Calculated properties

At the PBE level, VMo2Ta3C6 (space group No. 6) shows a formation energy of -0.37 eV/atom.
According to SevenNet-l3i5 (machine-learned potential), Na2K2OBr2 (space group No. 139) has a formation energy of -1.46 eV/atom.
According to LDA, Pt4S3Se4Te (space group Cm) (remark: doubtful: it includes the strain energy of another functional's geometry) has a formation energy of -0.33 eV/atom.
At the PBEsol level, ordered In0.5Ga0.5P0.5As0.5 (space group No. 8) shows a formation energy of -0.26 eV/atom.
At the PBEsol level, LaLuGa2O6 (space group I-42m) shows a formation energy of -2.69 eV/atom.
According to PET-OMAD-S (machine-learned potential), ordered Sc0.5Ga0.5N (space group No. 74) has a formation energy of -1.09 eV/atom.
At the PBE level, Fe2In2CSe (space group No. 99) (remark: doubtful: it includes the strain energy of another functional's geometry) shows a formation energy of 0.11 eV/atom.
At the PET-OMat-S (machine-learned potential) level, MoW2TaS8 (space group No. 25) (remark: doubtful: it includes the strain energy of another functional's geometry) shows a formation energy of -0.88 eV/atom.
At the PBE level, Fe9Au2Zn (space group Pmmm) shows a formation energy of 0.15 eV/atom.
According to PBEsol, a 2D sheet of ReMoSe4 (remark: doubtful: it includes the strain energy of another functional's geometry) has a formation energy of -0.41 eV/atom.
According to PET-OMat-S (machine-learned potential), K2LiTe3 (space group Cmcm) has a formation energy of -0.76 eV/atom.
At the rev-vdW-DF2 level, TaBiCa2O6 (space group No. 25) shows a formation energy of -2.57 eV/atom.
At the PBEsol level, In6BP5As2 (space group No. 107) shows a formation energy of 0.10 eV/atom.
According to PBE, Sn6CuV2Ti8 (space group No. 162) has a formation energy of -0.26 eV/atom.
According to LDA, WMo3Te8 (space group Imm2) has a formation energy of -0.17 eV/atom.
At the PBE level, Zn3Mg3SSe5 (space group No. 156) (remark: doubtful: it includes the strain energy of another functional's geometry) shows a formation energy of -0.97 eV/atom.